a fit to the RPA's screening (on r²SCAN's bands) predicts that SiO$_2$ [I$\bar{4}$2d] has a screening wave vector of 1.34 Å⁻¹. a fit to the RPA's screening (on r²SCAN's bands) predicts that AgGeSiP$_3$ [Cc] has a screening wave vector of 1.25 Å⁻¹.